Computed values

- Sn2Ge2SSe2Te in Pm, 4 + 4 superlattice: rev-vdW-DF2 ⟨dNN⟩ for Ge 2.532 Å, ⟨dNN⟩ for Sn 2.725 Å
- HgGeN2 in P3m1: PBEsol (remark: doubtful) ⟨dNN⟩ for Ge 1.759 Å